Calculations on Zn₃S₂Te in P3m1, No. 156 ((0001)-plane biaxial strain: -1%) with PET-OMAD-S (machine-learned potential) yield an atomic volume of 21.7 Å³ per atom.